| crystal | system | functional | remark | C 1s core-level shift (CLS) referenced to the C atom with 3 H and one C as neighbors in an isolated GaEt3 molecule [eV] | initial-state part of the C 1s shift (relative to C bonded to 3 H and C in gaseous GaEt3) [eV] | relaxation (final-state) contribution to the C 1s core-level shift relative to C bonded to 3 H and C in gaseous Ga(C2H5)3 [eV] |
|---|---|---|---|---|---|---|
| α-cristobalite SiO2(101) with 4.9 Q³ silanols/nm² | C atom (in C4H10GaO3; bonded to 2 H, O and C) of the adsorbed product of the step O-GaEt2* + O3 → O-GaEt(OOOEt)* (earlier: GaEt3 binds at O-H and loses Et as C2H6), coverage 0.61 per nm² | r²SCAN ΔSCF on r²SCAN+rVV10 geometries | not checked against measurements; the product may have lower forms | 1.06 | 1.85 | -0.79 |